DFT results

Within PBEsol on r²SCAN geometries, zirconium diffusion by exchange with a vacancy in cubic tungsten (W) (Pm-3n, #223) (W-site substitutional–vacancy pair, vacancy also on the W site) (remark: not checked against measurements) is found to have a migration energy along [100] of 3.65 eV, an upper bound on the barrier to 3D long-range migration, Em of 3.86 eV, an E_saddle,max (solute hops) − E_min (solute–vacancy pair) of 0.14 eV and an impurity–vacancy binding energy (positive if attractive) of 0.73 eV.
the reaction Ni(tmeda)(CH3)Cl* → Ni(tmeda)Cl* + CH3* on Al-terminated NiAl(100) (tmeda: tetramethylethylenediamine) was studied in harmonic transition-state theory on rev-vdW-DF2 (remark: this method missed its lab check on barriers; the saddle has no imaginary mode on a rigid slab), where its log10 of the reverse rate constant in s⁻¹ at 300 °C, per site at unit coverages equals -0.9.